Simulation summary

rutile SnO2 (P42/mnm), N on O's site by HSE06 (remark: this charge state isn't settled) => minimum N–Sn interatomic distance in charge state +1 2.11 Å, displacement of N from the lattice site in charge state +1 0.12 Å, minimum N–Sn interatomic distance in charge state 0 2.11 Å, displacement of N from the lattice site in charge state 0 0.02 Å, minimum N–Sn interatomic distance in charge state -1 2.00 Å, displacement of N from the lattice site in charge state -1 0.01 Å